Computed values

r2SCAN meta-GGA gives GaZn₂O₂N (No. 36) an enthalpy of formation of -1.30 eV/atom. r2SCAN meta-GGA predicts that SnPd₂Se₃ (No. 164) has an enthalpy of formation of -0.38 eV/atom.